4H-SiC(000-1), with one H on each top C atom, after replacing 6.1 H per nm² by Br (0.98 nm² cell) was studied in r2SCAN+rVV10 (remark: from a provisional projection; on the hexagonally stacked one of this polytype's two terraces), where its mean ICOHP in the starting surface of the carbon–silicon back bonds that remain intact, surface C subsequently bonded to 1 added Br equals -7.27 eV and its ⟨ICOHP⟩ of intact C–Si backbonds, after modification, surface C with 1 added Br equals -7.27 eV.